{"formula": "RbPtCrF₇ (rubidium platinum chromium fluoride)", "sg": "#63", "xc": "PBE+U", "lattice constant a [Å]": 6.417, "lattice constant b [Å]": 12.29, "lattice constant c [Å]": 7.949}
{"formula": "pyrochlore AgO₃Ta", "xc": "r2SCAN meta-GGA", "lattice constant a [Å]": 10.42, "density [g/cm³]": 7.916, "mean distance to the nearest neighbour [Å]": 2.107, "lab value": "AgO3Ta (perovskite type): density = 9.244 g/cm³ (X-ray cell volume)"}